Computed values

* rhombohedral Ti₂PtNiGe₂ (R3m, #160), uniaxially strained by -2% along [0001]: hybrid DFT (HSE06) calculated electronic band gap 1.15 eV
* orthorhombic gallium oxide (Ga₂O₃) (Pbcn, #60), uniaxially strained by +1% along [001]: DD-r²SCANH calculated electronic band gap 5.41 eV [lab value: unstrained Ga2O3 (C2/m): band gap 4.9 eV (bulk)]
* rhombohedral MgLa₂SiO₆ (R3̄, #148): hybrid DFT (HSE06) calculated electronic band gap 5.42 eV
* Mg2Cd3Se3Te2 (R3m), -1.2% uniaxial strain along [0001]: DFT (r2SCAN) (remark: without LO-TO splitting) ω_max(Γ) 317 cm-1
* Hf3PtS7Te (R3m): Hartree-Fock V/N 25.4 Å^3/atom
* rhombohedral SrCoF₆ (R3̄m, #166), uniaxially strained by +0.75% along [11̄00]: DFT (r2SCAN) largest local spin magnetic moment μ_spin 3.471 μ_B, energy relative to the unstrained structure 0.133 meV/atom, uniaxial normal stress (compression negative) 0.434 GPa
* Sb2O3 (Pccn): DFT (PBEsol) enthalpy of formation -1.34 eV atom⁻¹ [lab value: formation enthalpy -708.6 kJ/mol (valentinite, 298.15 K)]
* monoclinic Li₂CdGeS₃Se (Cm, #8): DFT (r2SCAN) (remark: without LO-TO splitting) ω_max(Γ) 384 cm-1
* B20 MnSi (P213), +2.25% biaxial strain in the (001) plane: optB86b-vdW net magnetic moment μ 0.49 μB per atom [lab value: unstrained MnSi (B20, P213): saturation moment per atom 0.2 μB (spontaneous moment per Mn; helimagnetic in zero field)]
* ZrWMoN2 (Cc): DFT (LDA) (remark: doubtful: it includes the strain energy of another functional's geometry) enthalpy of formation -0.99 eV atom⁻¹
* tetragonal silver aluminum selenide (AgAlSe₂) (P4̄m2, #115), (001)-plane biaxial strain: +1.2%: M06-SX calculated minimum direct band gap 1.966 eV [lab value: unstrained AgAlSe2 (chalcopyrite, I-42d): band gap 2.55 eV]
* Mg2YAg (F-43m): SevenNet-l3i5 (machine-learned potential) enthalpy of formation -0.18 eV atom⁻¹
* rhombohedral Cs₃Au₃P₂ (R3̄m, #166): PET-OMat-S (machine-learned potential) (remark: without LO-TO splitting) ω_max(Γ) 296 cm-1
* cubic Rh₇Sn (Fm3̄m, #225): hybrid DFT (HSE06) lowest optical phonon frequency at Γ (imaginary shown as negative) 108.3 cm-1
* orthorhombic InAg₃ (Pmmm, #47): optB88-vdW (remark: doubtful: it includes the strain energy of another functional's geometry) enthalpy of formation 0.00 eV atom⁻¹
* rhombohedral Sr₂NiCu (R3m, #160): optB88-vdW DOS near EF (about ±0.2 eV) 0.695 states/eV per atom
* tetragonal Ta₂MoPd (P4/mmm, #123): BEEF-vdW bulk modulus B0 206 GPa
* rhombohedral GdLiO₂ (R3̄m, #166): DFT (PBEsol) bulk modulus B0 99 GPa
* cubic Ru₃NbN₄ (Pm3̄m, #221): DFT (PBEsol) DOS near EF (about ±0.2 eV) 1.003 states/eV per atom, near-EF spin polarization -9.59 %
* orthorhombic TiPtAu₂ (Cmcm, #63): DFT (r2SCAN) enthalpy of formation -0.47 eV atom⁻¹
* tetragonal Hf₈Ga₂SiGe (P422, #89): SevenNet-0 (machine-learned potential) polycrystalline shear wave velocity 1.710 km/s, Debye temperature (elastic) 213.3 K
* rhombohedral MgVI₄ (R3̄m, #166): HSE06+D3(BJ) net magnetic moment μ 0.50 μB per atom
* orthorhombic CaHfNb₂B₈ (Immm, #71): DFT (r2SCAN) crystallographic density Dx 6.869 g/cc, mean nearest-neighbour distance 2.029 Å, lattice parameter along the a axis 3.108 Å, b-axis length 5.408 Å, c 14.12 Å, average of the 18 shortest interatomic distances from the Hf site 2.754 Å
* triclinic Lu₂Nb₂S₃O₅ (P1, #1): DFT (r2SCAN) ⟨dNN⟩ for S 2.414 Å
* trigonal InAl₃N₂As₂ (P3m1, #156): SCAN V/N 17.3 Å^3/atom
* NiAs-type titanium monosulfide: hybrid DFT (HSE06) DOS near EF (about ±0.2 eV) 0.350 states/eV per atom, Fermi velocity averaged over the Fermi surface 3.254 10⁵ m/s
* tetragonal GeSi₂ (I4̄m2, #119), uniaxially strained by -2.4% along [001]: PET-OMAD-S (machine-learned potential) V/N 20.6 Å^3/atom
* hexagonal TiWS₂Te₂ (P6̄m2, #187): rVV10 enthalpy of formation -0.62 eV atom⁻¹
* orthorhombic Mo₂Sn₃Ge (Fmm2, #42): PET-OMat-S (machine-learned potential) GH 73.71 GPa, polycrystalline Young's modulus (Hill) 183.3 GPa, Hill-averaged Poisson ratio 0.244, aggregate compressional wave velocity VP 5.038 km/s, polycrystalline shear wave velocity 2.933 km/s, Debye temperature (elastic) 356.6 K
* tetragonal Zr₂CuAs₄ (P4̄m2, #115), (001)-plane biaxial strain: +0.75%: DFT (PBEsol) (remark: without LO-TO splitting) ω_max(Γ) 248 cm-1
* Sc2RuSn (P4/mmm): RPA@r²SCAN (remark: doubtful: it includes the strain energy of another functional's geometry) enthalpy of formation -0.61 eV atom⁻¹
* tetragonal Mg₂Y₆Ga₃Si (I4mm, #107): DFT (r2SCAN) V/N 24.0 Å^3/atom